Task: estimate the r2SCAN+rVV10 result for a freestanding (110)-oriented monoclinic Hf0.5Zr0.5O2 (P21/c) thin film with a thickness of 8 cation layers (alternating Hf and Zr planes, 1 HF adsorbed per 38 Å² cell on each surface) (remark: not checked against measurements; sensitive to the arrangement of H).
Answer: mean Bader charge of the cations in cation layer 7 from the higher-vacuum-level face 2.67 e and mean Bader charge of the cations in cation layer 8 from the higher-vacuum-level face 2.64 e